We ran HSE06@PBE on ordered Ba₀.₅Sr₀.₅ZrO₃ [Amm2] and found that its theoretical band gap is 5.1 eV.
We ran HSE06 hybrid DFT on an ultrathin sheet of ordered W₀.₅Mo₀.₅Te₂ and found that its theoretical band gap is 1.5 eV.